Calculated properties

According to DFT (r2SCAN), As on C's site next to P on C's site in C in Fd-3m has a lowest energy found relative to the nearest pair (charge +2, 2.52 Å apart) of -1.99 eV, a lowest energy found relative to the nearest pair (charge +2, 2.95 Å apart) of -2.21 eV and a lowest energy found relative to the nearest pair (charge +2, 3.56 Å apart) of -2.22 eV.
According to DFT (r2SCAN), the Ga_Zr–Ga_Zr pair in monoclinic ZrO₂ has a lowest energy found relative to the nearest pair (charge -2, 4.56 Å apart) of 0.07 eV.